Calculated properties

r2SCAN+rVV10 predicts that a (110)-oriented tetragonal AgHg2InSe4 surface in I-42m (terminated by half a plane of Hg2Se2 over AgInSe2) has an outer atoms move out from slab middle (Se) of 0.16 Å and an outer atoms move out from slab middle (Hg) of -0.99 Å.
r2SCAN predicts that a (10-10)-oriented trigonal CaSnTeO6 surface in P-31c (terminated by Sn (out of SnTe) over 2 O, 2 O, Te (out of SnTe) and 2 O) has an outer atoms move out from slab middle (Sn) of -0.31 Å.
r2SCAN gives the (100) surface of ε-Cu3Sn in Pmmn (ending in Cu3Sn over Cu3Sn) an outer atoms move out from slab middle (Cu) of -0.07 Å and an outer atoms move out from slab middle (Sn) of 0.24 Å.
r2SCAN predicts that a (100)-oriented orthorhombic SrCa2Ag surface in Cmcm (terminated by SrCa2Ag over SrCa2Ag) has an outer atoms move out from slab middle (Sr) of -0.03 Å, an outer atoms move out from slab middle (Ca) of 0.01 Å and an outer atoms move out from slab middle (Ag) of -0.28 Å.